Calculated properties

formula  symmetry  system  functional  result
Sb6STe8  -  sheet, +2.4% biaxial strain in its plane  MACE-MPA-0 (machine-learned potential)  energy relative to the unstrained structure 7.007 meV per atom; mean normal membrane stress (tension positive) 1.388 N/m
MgZn5O6  R3, #146  (0001) plane strained biaxially by +1%  MACE-MPA-0 (machine-learned potential)  energy relative to the unstrained structure 1.574 meV per atom; average of the two in-plane principal stresses (tension taken as positive) 2.011 GPa
ScInN2  C2/m, #12  (001) biaxial strain, ε∥ = +1.6%, ε⊥ = 0  PET-MAD-S 1.6 (machine-learned potential)  energy relative to the unstrained structure 8.553 meV per atom; average of the two in-plane principal stresses (tension taken as positive) 6.965 GPa
Fe4Co  Fmmm  +3% uniaxial strain along [100]  PET-OMat-S (machine-learned potential)  energy relative to the unstrained structure 4.360 meV per atom; stress along the uniaxial loading direction (positive for tension) 3.946 GPa
CsMgF3  Pm-3m, #221  under uniaxial strain of +1.5% in the [111] direction  MACE-MPA-0 (machine-learned potential)  energy relative to the unstrained structure 1.149 meV per atom; stress along the uniaxial loading direction (positive for tension) 1.599 GPa
Cs2HfI6  Fm-3m, #225  (110) plane strained biaxially by +1%  r²SCAN  energy relative to the unstrained structure 0.575 meV per atom; average of the two in-plane principal stresses (tension taken as positive) 0.197 GPa
GaAl2As3  I-4m2, #119  under uniaxial strain of +2% in the [001] direction  PET-MAD-S 1.6 (machine-learned potential)  energy relative to the unstrained structure 2.081 meV per atom; stress along the uniaxial loading direction (positive for tension) 1.478 GPa
BaCaSb4O12  P-31m, #162  (0001) plane strained biaxially by +0.8%  PBEsol  energy relative to the unstrained structure 1.504 meV per atom; average of the two in-plane principal stresses (tension taken as positive) 2.188 GPa